Calculated properties

monoclinic GeSi in Pm / GFN1-xTB (tight binding) / mean atomic volume 23.1 Å3/atom